Calculated properties

LaAg2 (space group I4/mmm)
functional: PET-OMAD-S (machine-learned potential)
atomic volume: 23.0 Å³/atom

La2AsS (space group P4/mmm)
functional: N12
single-crystal elastic constant C13: 21.93 GPa
single-crystal elastic constant C33: 187.9 GPa
single-crystal elastic constant C44: 26.75 GPa
Poisson's ratio ν_H in the Hill approximation: 0.264
longitudinal wave velocity of the polycrystalline aggregate: 4.673 km s⁻¹
v_t (polycrystal): 2.647 km s⁻¹

K3ZnF6 (space group P-1), -1.5% biaxial strain in the (001) plane
functional: r²SCAN
remark: without LO-TO splitting
highest-frequency Γ mode without LO–TO splitting: 460 cm^-1

ordered Cd0.25Hg0.25Zn0.5S (space group Cm), -0.75% uniaxial strain along [010]
functional: GGA-PBEsol
wavenumber of the lowest-lying optical phonon at the Brillouin zone centre (negative if imaginary): 28.39 cm^-1

Sr3PdAs4 (space group Immm)
functional: r²SCAN
remark: without LO-TO splitting
highest-frequency Γ mode without LO–TO splitting: 235 cm^-1

HgTa2O6 (space group Imm2)
functional: GGA-PBEsol
remark: without LO-TO splitting
highest-frequency Γ mode without LO–TO splitting: 919 cm^-1

titanite-type CaGe2O5 (space group C2/c)
functional: r²SCAN+D3(BJ)-ATM
heat of formation: -2.32 eV/atom

Ta2Mo2CN3 (space group Pm)
functional: HSE06
remark: doubtful: it includes the strain energy of another functional's geometry
heat of formation: -0.76 eV/atom

Sc3S4 (space group I4/mmm), -1.6% biaxial strain in the (100) plane
functional: GGA-PBEsol
bulk resistivity at room temperature: 20.1 micro-ohm cm

HfZrSnTe6 (space group P312)
functional: r²SCAN+D3(BJ)
atomic volume: 31.7 Å³/atom

ZrVS4 (space group Cm), on the lattice of ZrMoS4
functional: HSE06+D3(BJ)
computed E_g: 0.00 eV

Cd2Sc2O5 (space group R3m)
functional: GGA-PBEsol
wavenumber of the lowest-lying optical phonon at the Brillouin zone centre (negative if imaginary): 41.33 cm^-1

Hg2Ge2N3As (space group C2)
functional: r²SCAN+rVV10
heat of formation: 0.28 eV/atom

BaIrRhO6 (space group P312)
functional: HSE06
single-crystal elastic constant C44: 28.62 GPa
Poisson's ratio ν_H in the Hill approximation: 0.333
longitudinal wave velocity of the polycrystalline aggregate: 4.700 km s⁻¹
v_t (polycrystal): 2.352 km s⁻¹
Θ_D (elastic): 320.0 K

LaHfIr2 (space group P4/mmm)
functional: HISS
atomic volume: 19.7 Å³/atom

CdLaPt2Al2 (space group P-3m1)
functional: r²SCAN
wavenumber of the lowest-lying optical phonon at the Brillouin zone centre (negative if imaginary): 74.98 cm^-1